Calculated properties

Formula; Space group; Functional; Mean electron mass [m_e]
SnGeSi2O8; P1; LAK; 0.55
SrCdF₄; P4/mmm, No. 123; PBE; 0.50